Calculated properties

We ran r²SCAN on the V6InSb(211) surface (No. 200) and found that its work function Φ is 3.96 eV.
We ran r²SCAN on the CaNi2(10-11) surface (No. 191) (spin polarisation off) and found that its work function Φ is 3.90 eV.
We ran r²SCAN on the FePd2ZnP(112) surface (No. 129) and found that its work function Φ is 4.75 eV.
When the Ti2VGa(111) surface (No. 123) is calculated with r²SCAN, the work function Φ is 4.40 eV.
When the MoFe3Al6Si2(10-11) surface (No. 166) is calculated with r²SCAN, the work function Φ is 4.58 eV.
When the GaSnO2(01-15) surface (No. 166) is calculated with r²SCAN, the work function Φ is 4.24 eV.
When the (310) surface of Mn3Pd (Pm-3n) is calculated with r²SCAN, the work function Φ is 3.86 eV.
When the Y2ZrBi2Se(11-22) surface (No. 194) is calculated with r²SCAN, the work function Φ is 3.62 eV.
When the RhPdSn(100) surface (No. 62) is calculated with r²SCAN, the work function Φ is 4.62 eV.
We ran r²SCAN on the (20-21) surface of Ta2NbCo9 (P-3m1) and found that its work function Φ is 4.93 eV.
When the (111) surface of Mn2Ir (Cmmm) is calculated with r²SCAN, the work function Φ is 4.25 eV.
We ran PBEsol on the V4BeC4(001) surface (No. 87) and found that its work function Φ is 4.34 eV.
When the Ni3Te4(001) surface (No. 12) (spin polarisation off) is calculated with r2SCAN+rVV10, the work function Φ is 4.77 eV.
When the Ba3Pb4Ge2(01-13) surface (No. 164) is calculated with r²SCAN, the work function Φ is 3.46 eV.
When the (101) surface of Co7Ge3 (C2/m) is calculated with r²SCAN, the work function Φ is 4.67 eV.
When the Mn2HgSn(001) surface (No. 12) is calculated with r2SCAN+rVV10, the work function Φ is 4.29 eV.
When the (331) surface of Li2PtCu (Fm-3m) is calculated with r²SCAN, the work function Φ is 3.51 eV.
When the NbV2C(130) surface (No. 63) is calculated with r²SCAN, the work function Φ is 4.40 eV.
We ran r2SCAN+rVV10 on the Mn4PdPt3(112) surface (No. 139) and found that its work function Φ is 4.45 eV.
We ran r²SCAN on the Pt2MnGa(112) surface (No. 139) and found that its work function Φ is 4.79 eV.
We ran r²SCAN on the (001) surface of Rb2Au3In (Pmma) and found that its work function Φ is 3.17 eV.
When the hexagonal MnNiGe(0001) surface is calculated with r²SCAN, the work function Φ is 3.83 eV.
We ran PBEsol on the LiNiMo2N4(100) surface (No. 57) and found that its work function Φ is 4.13 eV.
We ran r²SCAN on the (105) surface of NbTc2 (I4/mmm) and found that its work function Φ is 4.15 eV.
We ran r2SCAN+rVV10 on the (10-11) surface of BaIn2Sb2 (R-3m) and found that its work function Φ is 3.51 eV.
When the Mn3CrTe6(11-20) surface (No. 163) is calculated with r²SCAN, the work function Φ is 5.07 eV.
We ran r²SCAN on the PdPt7(110) surface (No. 225) and found that its work function Φ is 5.32 eV.
When the Ca2MnAl3(20-21) surface (No. 194) is calculated with r²SCAN, the work function Φ is 3.28 eV.
We ran r²SCAN on the MnTh2N3(013) surface (No. 71) and found that its work function Φ is 3.06 eV.
When the MnCu2(110) surface (No. 139) is calculated with r²SCAN, the work function Φ is 4.57 eV.
When the Hf3Ta2InGaSi(001) surface (No. 11) is calculated with r²SCAN, the work function Φ is 4.80 eV.
When the (111) surface of CoGa3 (P42/mnm) (no spin) is calculated with r²SCAN, the work function Φ is 4.30 eV.